DFT results

formula; system; method; remark; result
amorphous In-Ga-O with In:Ga = 1:2; "Ga atom (bonded to 5 O; 3.90 Å from the defect) at an O vacancy (charge 0; the missing O was bonded to 2 In and 1 Ga; nearest metals Ga at 1.6 Å, In at 1.7 Å, In at 2.7 Å, In at 2.9 Å and Ga at 3.4 Å)"; HSE06 on r²SCAN geometries; "such values missed their lab check; a learned potential made the glass"; ⁷¹Ga quadrupole coupling constant (C_Q) 19.5 MHz
glassy InGaZnO4; "Ga atom (bonded to 5 O; 3.64 Å from the defect) at an O vacancy holding one H (charge -1; as H on metal; the missing O was bonded to 1 In, 2 Ga and 1 Zn; nearest metals Zn at 1.9 Å, Ga at 1.9 Å, In at 2.5 Å, Ga at 2.9 Å and Ga at 3.1 Å)"; r2SCAN; "such values missed their lab check; a learned potential made the glass; it may ionize in a larger cell; metals trap two of the electrons, and in HSE06 such forms are almost never as stable as charge +1; includes a lasting rearrangement of the glass"; "⁷¹Ga quadrupole coupling constant (C_Q) -6.2 MHz; quadrupolar asymmetry parameter ηQ 0.41"
amorphous Ga-Zn-O with Ga:Zn = 1:5; "Ga atom (bonded to 4 O; 2.40 Å from the defect) at interstitial H (charge -1; as a hydroxyl; nearest metals Zn at 2.3 Å, Zn at 2.3 Å, Ga at 2.4 Å, Zn at 2.4 Å and Zn at 2.6 Å)"; HSE06 on r²SCAN geometries; "such values missed their lab check; a learned potential made the glass; it may ionize in a larger cell; metals trap two of the electrons, and in HSE06 such forms are almost never as stable as charge +1"; ⁷¹Ga quadrupole coupling constant (C_Q) 13.8 MHz
amorphous Ga-Zn oxide (Ga:Zn = 5:1); "Ga atom (neighbours O at 1.75, 1.81, 1.96 and 2.07 Å; nearest metal Ga at 3.02 Å; 2.22 Å from the defect) at an O vacancy (charge +2; the missing O was bonded to 2 Ga and 2 Zn; nearest metals Ga at 2.2 Å, Ga at 2.4 Å, Zn at 2.5 Å, Zn at 2.8 Å and Ga at 3.4 Å)"; r2SCAN; "such values missed their lab check; a learned potential made the glass"; "⁷¹Ga quadrupole coupling constant (C_Q) -43.1 MHz; quadrupolar asymmetry parameter ηQ 0.78"
amorphous mixed oxide of indium, gallium and zinc in the atomic proportions 2:3:1; "Ga atom (bonded to 4 O; to 5 O without the defect; 2.43 Å from the defect) at an O vacancy holding one H (charge +1; as H on metal; the missing O was bonded to 2 In and 2 Ga; nearest metals In at 2.1 Å, Ga at 2.2 Å, Ga at 2.4 Å, In at 2.5 Å and Zn at 2.9 Å)"; LAK on r²SCAN geometries; "such values missed their lab check; a learned potential made the glass"; ⁷¹Ga quadrupole coupling constant (C_Q) 23.9 MHz
amorphous In-Ga-Zn oxide (In:Ga:Zn = 5:1:6); Ga atom (bonded to 4 O at 1.82 to 1.87 Å), defect-free, quenched sample 7; HSE06 on r²SCAN geometries; "such values missed their lab check; a learned potential made the glass"; ⁷¹Ga quadrupole coupling constant (C_Q) -6.6 MHz
amorphous Ga-Zn-O with Ga:Zn = 2:1; "Ga atom (neighbours O at 1.83, 1.88 and 1.90 Å; H at 1.56 Å; nearest metal Ga at 3.00 Å; 1.56 Å from the defect) at interstitial H (charge -1; as H on metal; nearest metals Ga at 1.6 Å, Ga at 2.7 Å, Zn at 3.0 Å, Zn at 3.0 Å and Ga at 3.1 Å)"; HSE06 on r²SCAN geometries; "such values missed their lab check; a learned potential made the glass; usually not the lowest form at this charge; the sign means little, as η is near 1"; "⁷¹Ga quadrupole coupling constant (C_Q) -17.2 MHz; quadrupolar asymmetry parameter ηQ 0.97"
amorphous In-Ga-O with In:Ga = 3:1; "Ga atom (neighbours O at 1.89, 1.90, 1.92, 2.10 and 2.19 Å; H at 1.88 Å; nearest metal Ga at 3.03 Å; 1.88 Å from the defect) at an O vacancy holding one H (charge -1; as H on metal; the missing O was bonded to 3 In and 1 Ga; nearest metals In at 1.9 Å, In at 2.0 Å, Ga at 2.1 Å, In at 2.7 Å and Ga at 3.7 Å)"; HSE06 on r²SCAN geometries; "such values missed their lab check; a learned potential made the glass; it may ionize in a larger cell; metals trap two of the electrons, and in HSE06 such forms are almost never as stable as charge +1"; "⁷¹Ga quadrupole coupling constant (C_Q) 14.1 MHz; quadrupolar asymmetry parameter ηQ 0.71"
amorphous Ga-Zn-O with Ga:Zn = 1:1; "Ga atom (bonded to 4 O; 3.42 Å from the defect) at an O vacancy holding one H (charge +1; as H on metal; the missing O was bonded to 1 Ga and 3 Zn; nearest metals Zn at 1.7 Å, Zn at 2.0 Å, Ga at 2.1 Å, Zn at 2.9 Å and Ga at 3.4 Å)"; LAK on r²SCAN geometries; "such values missed their lab check; a learned potential made the glass"; ⁷¹Ga quadrupole coupling constant (C_Q) 13.3 MHz
amorphous In-Ga-O with In:Ga = 2:1; "Ga atom (bonded to 5 O; 3.95 Å from the defect) at interstitial H (charge -1; as H on metal; nearest metals In at 1.8 Å, In at 2.0 Å, In at 3.0 Å, In at 3.4 Å and Ga at 3.5 Å)"; LAK on r²SCAN geometries; "such values missed their lab check; a learned potential made the glass; usually not the lowest form at this charge; includes a lasting rearrangement of the glass"; ⁷¹Ga quadrupole coupling constant (C_Q) -7.6 MHz
amorphous mixed oxide of indium, gallium and zinc in the atomic proportions 1:4:1; "Ga atom (bonded to 5 O; 3.96 Å from the defect) at an O vacancy holding two H (charge +2; as one H on metal and a hydroxyl; the missing O was bonded to 1 In, 1 Ga and 1 Zn; nearest metals Ga at 2.0 Å, In at 2.2 Å, Zn at 2.2 Å, Ga at 3.2 Å and Ga at 3.8 Å)"; LAK on r²SCAN geometries; "such values missed their lab check; a learned potential made the glass"; ⁷¹Ga quadrupole coupling constant (C_Q) -13.9 MHz
glassy Ga2O3; "Ga atom (bonded to 5 O; 2.84 Å from the defect) at interstitial H (charge -1; as a hydroxyl; nearest metals Ga at 2.5 Å, Ga at 2.5 Å, Ga at 2.8 Å, Ga at 2.9 Å and Ga at 3.1 Å)"; LAK on r²SCAN geometries; "such values missed their lab check; a learned potential made the glass; metals trap two of the electrons"; ⁷¹Ga quadrupole coupling constant (C_Q) -18.4 MHz
amorphous mixed oxide of indium, gallium and zinc in the atomic proportions 3:2:1; "Ga atom (bonded to 5 O; 4.00 Å from the defect) at interstitial H (charge -1; as a hydroxyl; nearest metals Ga at 2.4 Å, In at 2.5 Å, In at 2.8 Å, In at 3.0 Å and In at 3.6 Å)"; r2SCAN; "such values missed their lab check; a learned potential made the glass; it may ionize in a larger cell; metals trap two of the electrons, and in HSE06 such forms are almost never as stable as charge +1"; "⁷¹Ga quadrupole coupling constant (C_Q) 23.3 MHz; quadrupolar asymmetry parameter ηQ 0.89"
amorphous In-Ga-Zn oxide (In:Ga:Zn = 1:3:6); "Ga atom (bonded to 4 O; 3.00 Å from the defect) at interstitial H (charge -1; as a hydroxyl; nearest metals Zn at 2.6 Å, Zn at 2.7 Å, Zn at 2.9 Å, Ga at 3.0 Å and In at 3.2 Å)"; HSE06 on r²SCAN geometries; "such values missed their lab check; a learned potential made the glass; it may ionize in a larger cell; metals trap two of the electrons, and in HSE06 such forms are almost never as stable as charge +1"; ⁷¹Ga quadrupole coupling constant (C_Q) 18.8 MHz
amorphous mixed oxide of indium, gallium and zinc in the atomic proportions 2:1:1; "Ga atom (bonded to 4 O; 3.83 Å from the defect) at interstitial H (charge -1; as H on metal; nearest metals In at 1.8 Å, In at 2.7 Å, Zn at 2.8 Å, Zn at 2.9 Å and Zn at 3.5 Å)"; HSE06 on r²SCAN geometries; "such values missed their lab check; a learned potential made the glass; usually not the lowest form at this charge; the sign means little, as η is near 1"; ⁷¹Ga quadrupole coupling constant (C_Q) 17.3 MHz
amorphous mixed oxide of indium, gallium and zinc in the atomic proportions 4:1:1; "Ga atom (bonded to 4 O; to 5 O without the defect; 2.49 Å from the defect) at interstitial H (charge -1; as a hydroxyl; nearest metals Ga at 2.5 Å, Ga at 2.5 Å, In at 2.6 Å, In at 2.7 Å and In at 2.8 Å)"; r2SCAN; "such values missed their lab check; a learned potential made the glass; the structure isn't a minimum in HSE06; metals trap two of the electrons, and in HSE06 such forms are almost never as stable as charge +1"; "⁷¹Ga quadrupole coupling constant (C_Q) -23.9 MHz; quadrupolar asymmetry parameter ηQ 0.71"
amorphous In-Ga-O with In:Ga = 1:5; "Ga atom (bonded to 5 O; 3.54 Å from the defect) at an O vacancy (charge +2; the missing O was bonded to 1 In and 2 Ga; nearest metals Ga at 2.1 Å, In at 2.3 Å, Ga at 3.1 Å, Ga at 3.5 Å and In at 3.6 Å)"; r2SCAN; "such values missed their lab check; a learned potential made the glass"; "⁷¹Ga quadrupole coupling constant (C_Q) 17.7 MHz; quadrupolar asymmetry parameter ηQ 0.41"
amorphous mixed oxide of indium, gallium and zinc in the atomic proportions 1:3:2; "Ga atom (neighbours O at 1.87, 1.91, 1.94 and 1.96 Å; H at 1.82 Å; nearest metal Zn at 3.11 Å; 1.82 Å from the defect) at interstitial H (charge -1; as H on metal; nearest metals Ga at 1.8 Å, In at 2.1 Å, Ga at 2.5 Å, Zn at 2.6 Å and Ga at 2.6 Å)"; LAK on r²SCAN geometries; "such values missed their lab check; a learned potential made the glass; usually not the lowest form at this charge"; "⁷¹Ga quadrupole coupling constant (C_Q) 16.7 MHz; quadrupolar asymmetry parameter ηQ 0.45"
amorphous mixed oxide of indium, gallium and zinc in the atomic proportions 1:1:2; "Ga atom (with a share of the trapped electrons; neighbours O at 1.82, 1.87 and 1.91 Å; nearest metal Ga at 2.54 Å; 1.75 Å from the defect) at an O vacancy (charge 0; the missing O was bonded to 2 Ga and 1 Zn; nearest metals Ga at 1.5 Å, Ga at 1.7 Å, Zn at 2.0 Å, Zn at 3.5 Å and Ga at 3.6 Å)"; HSE06 on r²SCAN geometries; "such values missed their lab check; a learned potential made the glass; the sign means little, as η is near 1"; "⁷¹Ga quadrupole coupling constant (C_Q) -9.8 MHz; quadrupolar asymmetry parameter ηQ 0.91"
amorphous In-Ga-O with In:Ga = 1:1; "Ga atom (bonded to 4 O; 3.20 Å from the defect) at an O vacancy holding one H (charge -1; as H on metal; the missing O was bonded to 2 In and 1 Ga; nearest metals Ga at 1.5 Å, In at 1.8 Å, In at 2.3 Å, Ga at 3.0 Å and Ga at 3.3 Å)"; LAK on r²SCAN geometries; "such values missed their lab check; a learned potential made the glass; it may ionize in a larger cell; metals trap two of the electrons, and in HSE06 such forms are almost never as stable as charge +1"; ⁷¹Ga quadrupole coupling constant (C_Q) 23.3 MHz
amorphous Ga-Zn-O with Ga:Zn = 1:2; "Ga atom (bonded to 4 O; 2.97 Å from the defect) at an O vacancy holding one H (charge +1; as H on metal; the missing O was bonded to 2 Ga and 1 Zn; nearest metals Ga at 2.1 Å, Zn at 2.3 Å, Ga at 2.4 Å, Ga at 3.0 Å and Zn at 3.2 Å)"; r2SCAN; "such values missed their lab check; a learned potential made the glass; includes a lasting rearrangement of the glass"; "⁷¹Ga quadrupole coupling constant (C_Q) 7.3 MHz; quadrupolar asymmetry parameter ηQ 0.80"
amorphous mixed oxide of indium, gallium and zinc in the atomic proportions 1:2:1; "Ga atom (bonded to 5 O; 3.86 Å from the defect) at an O vacancy with two H 2.2 and 4.7 Å away (charge +2; as one H on metal and a hydroxyl; the missing O was bonded to 2 In, 1 Ga and 1 Zn; the metals nearest to the vacant site are Zn at 2.0 Å, Ga at 2.1 Å, In at 2.5 Å, In at 2.9 Å and Ga at 3.2 Å)"; LAK on r²SCAN geometries; "such values missed their lab check; a learned potential made the glass"; ⁷¹Ga quadrupole coupling constant (C_Q) -12.3 MHz